DFT results

Calculations on Li on Ga's site in GaAlSb2 in P-4m2 (an ordered alloy) with DD-RSH-CAM yield a nearest-neighbor Li-Sb distance (charge state -1) of 2.59 Å, a lithium displacement from the lattice site in the -1 charge state of 0.03 Å, a nearest-neighbor Li-Sb distance (charge state -2) of 2.59 Å and a lithium displacement from the lattice site in the -2 charge state of 0.03 Å.